DFT results

According to r2SCAN+rVV10, Ag3F8Ta (C2/c, monoclinic) has an atomic volume of 13 Å³ per atom. According to r2SCAN+rVV10, AgCd2S4Tl (Pmn21, orthorhombic) has a shear modulus μ of 14 GPa and an E of 38 GPa. At the r2SCAN, without spin-orbit coupling, over all directions level, GeHfO6Sr2 (I4/m, tetragonal) shows an effective mass of electrons of 0.50 m₀. According to DFT-r2SCAN, the (520) surface of LaSi2 (P4332) has a surface energy σ of 0.7 J/m². At the r2SCAN+rVV10 level, Ca4Sb2Te (I-42d, tetragonal) shows a calculated band gap Eg of 1.6 eV. According to DFT-r2SCAN, MgN2Th (R-3m, rhombohedral) has a total magnetic moment per atom of 0.0 μB per atom. At the the study of doping limits (r2SCAN+rVV10, against HSE06's band edges) level, Al2Mg5Se4Te4 (I-4m2, tetragonal) shows an EF − EV at the p-type doping limit of 1.24 eV, an n-type dopability limit below the conduction-band minimum (CBM) of 0.45 eV and a lesser of the p-type doping limit above EV and the n-type doping limit below EC of 0.45 eV. Experiment gives Mg3P2 (anti-Mn2O3 type, Ia-3) a density of 2.06 g/cm³ (298 K). At the DFT-r2SCAN level, Mg3P2 (P42/nmc, tetragonal) shows a mass per unit volume of 2.06 g/cm^3, an energy relative to competing phases of 24 meV per atom and a cohesive energy of the solid of 3.18 eV per atom. At the DFT-r2SCAN level, the (103) surface of Mg3MoO12S2 (I41/amd, tetragonal) shows a surface energy σ of 0.2 J/m². At the DFT-r2SCAN level, SrZn12 (Ima2, orthorhombic) shows a K0 of 72 GPa. At the r2SCAN+rVV10 level, C3GaLi3 (P-3m1, trigonal) shows a K0 of 61 GPa. At the DFT-r2SCAN level, hexagonal GaHoO3 (P63cm, hexagonal) shows a shear modulus μ of 83 GPa and an E of 216 GPa. At the DFT-r2SCAN level, FeNiSb6 (C2/m, monoclinic) shows a K0 of 88 GPa. At the DFT-r2SCAN level, Na2Lu4Si7CP2N16 (Cm) shows an atomic volume of 12 Å³ per atom. According to DFT-r2SCAN, Al4Be2Ga2O11 (C2/c, monoclinic) has a total magnetic moment per atom of 0.0 μB per atom. According to DFT-r2SCAN, Ti2Al5Ge (Cmmm) has a total magnetic moment per atom of 0.0 μB per atom.